At the PBEsol level, a neutral Cu interstitial in alpha-cristobalite SiO2 (space group P41212) (24-atom cell, O-rich) shows a formation energy of 4.1 eV. At the WC level, the (111) surface of NiCu2 (space group Fm-3m) (12.7 Å film) (remark: doubtful: it includes the strain energy of another functional's geometry) shows a surface energy γ of 1.2 J/m².